First-principles data

Task: estimate the MACE-MPA-0 (machine-learned potential) result for Cr2C (space group Fddd, no. 70) ((001) biaxial strain, ε = -4.5%).
Answer: volume 8.2 Å³/atom